First-principles data

MoGe2 (space group Pnma), (001) surface, 8.5 Å film
functional: GGA-PBE
work function: 4.06 eV

CaHfPt₂(010) slab (space group Amm2), 8.5 Å film
functional: DFT-LDA
work function: 3.84 eV